r2SCAN gives Mn2FeN3 (100) in C2/c a work function of 4.27 eV.
r2SCAN gives the (01-15) surface of Ga2Al2C in R-3m a work function of 3.94 eV.
r2SCAN+rVV10 gives CaHf3N4 (01-18) in R-3m a work function of 1.89 eV.
r2SCAN gives NiAs-type IrSb (21-30) a work function of 4.93 eV.
r2SCAN gives the (001) surface of ScWN in P4/nmm a work function of 2.47 eV.
r2SCAN+rVV10 gives W3N4 (0001) in R-3m a work function of 7.39 eV.
r2SCAN gives C15 YRh2 (311) a work function of 3.77 eV.
r2SCAN predicts that Ba3Ta5O15 (110) in P4/mbm has a work function of 1.79 eV.
r2SCAN gives TaPt7 (201) in P4/mmm a work function of 5.44 eV.
r2SCAN gives RePt2 (0001) in P6_3/mmc a work function of 5.14 eV.
r2SCAN gives LiMgPtAl (110) in F-43m a work function of 4.09 eV.
r2SCAN+rVV10 predicts that the (112) surface of Sr4PtBO3N in P4/nmm has a work function of 2.09 eV.